Simulation summary

vacuum-separated HfO2 (100) slab containing 8 cation planes and constructed from the tetragonal structure (space group P42/nmc), indexed on a 3.6 × 3.6 × 5.2 Å cell, with 1 × (O replaced by 2 F) on each face per 37 Å² cell / HSE06 on r²SCAN+rVV10 geometries (remark: this method missed its lab check; it may have no barrier to the lower form; only metastable; the k-mesh can miss a band edge) / depth of the bulk valence band maximum below the higher of the two surface vacuum levels 10.08 eV / ionisation energy I from bulk E_v at the face with lower E_vac 9.43 eV